First-principles data

Q: What does RPBE//rev-vdW-DF2 give for the reaction CH3CH* + O* → CH3C* + OH* on W(110) (remark: not checked against measurements)?
A: The reaction energy with each species adsorbed separately is 0.23 eV.

Q: What does optB88-vdW//rev-vdW-DF2 give for decomposition of adsorbed CH3C(CH)O to adsorbed CH3CO and adsorbed CH on the Ru(0001) surface (remark: not checked against measurements)?
A: The reaction energy with each species adsorbed separately is -0.22 eV.

Q: What does RPBE//rev-vdW-DF2 give for the reaction Al(CH3)2* + MoOF4* → Al(CH3)2F* + MoOF3* on Mo(110) (remark: this method puts whole depositions too far uphill; a pose with a barely broken bond is lower)?
A: The reaction energy with each species adsorbed separately is -1.22 eV.

Q: What does optB88-vdW//rev-vdW-DF2 give for conversion of the ring species cyclo[CCCH2CH2CCHCHCH2]* to cyclo[CCCH2CHCCHCHCH2]* with release of H* onto Rh(211) (remark: not checked against measurements)?
A: The reaction energy with each species adsorbed separately is -0.06 eV.

Task: estimate the optB88-vdW//r2SCAN+rVV10 result for the reaction O-H* + Zr(NMe2)4 → O-Zr(NMe2)3* + HNMe2 (Zr(NMe2)4 = tetrakis(dimethylamido)zirconium) on methylated amorphous SiO2 with 2.8 Si-CH3/nm² and 1.4 OH/nm² (model of SiOCH) (supercell area of 1.45 nm²) (remark: not checked against measurements; one patch of a glass that a learned potential made; the slab may have a lower form).
Answer: reaction energy from the separated reactants to the adsorbed products -2.56 eV, net reaction energy with reactants and products at infinite separation -1.79 eV and byproduct desorption energy, E_des 0.78 eV

Task: estimate the r2SCAN+rVV10//rev-vdW-DF2 result for the elementary step H2_ads → 2 H_ads at the Si-terminated TaSi2(10-12) surface (remark: not checked against measurements).
Answer: reaction energy with each species adsorbed separately -0.87 eV

Task: estimate the optB88-vdW//rev-vdW-DF2 result for Pt(CH3)(CO)2* → Pt(CH3)(CO)* + CO* on Si-terminated PtSi(011) (b < a < c) (remark: this method puts whole depositions too far uphill; a pose with a barely broken bond is lower).
Answer: reaction energy with each species adsorbed separately -0.07 eV

Task: estimate the r2SCAN+rVV10//rev-vdW-DF2 result for the reaction cyclo[CCH2CH2CCHCH2CH2CH]* + O* → cyclo[CCCH2CH2CCHCH2CH2]* + OH* on Ir(211) (remark: not checked against measurements).
Answer: reaction energy with each species adsorbed separately -0.73 eV

Task: estimate the RPBE//rev-vdW-DF2 result for H transfer from adsorbed CH2NH2 to the Si/Ti-terminated C54-TiSi2(131) surface (unit cell with a < b < c) to give CHNH2* and H* (remark: not checked against measurements).
Answer: reaction energy with each species adsorbed separately 0.33 eV

Q: What does rev-vdW-DF2 give for the reaction CH3C* → CH3* + C* on Mo/N-terminated β-Mo2N(001) (remark: not checked against measurements)?
A: The reaction energy with each species adsorbed separately is -0.18 eV.

Task: estimate the rev-vdW-DF2 on r2SCAN+rVV10 geometries result for the reaction Si-O + HF → Si-F + H-O of one molecule with one Si-O bond in a-SiOCN (11 at.% H, Si40O40N18C10H14 supercell) (a single typical 1.62 Å bond between the attacked Si (bound to 3 O, 1 N) and the leaving O (bound to 2 Si, bond angle 120°)) (remark: the same calculation in r2SCAN+rVV10 missed its lab check on reaction energies; the glass is a bond-switching model; the attacked bond doesn't fully break).
Answer: overall reaction energy from the free gas molecule and guest-free glass to the product (negative if downhill) 0.63 eV